Q: What does r²SCAN give for Li2CaB3 [Cmcm]?
A: The spectral width of the hyperbolic region is 2.85 eV, the chroma C* is 2, the color coordinate L* is 71, the a* is -2, the b* component in CIE L*a*b* color space is -1 and the minimum plasma energy over polarizations is 2.10 eV.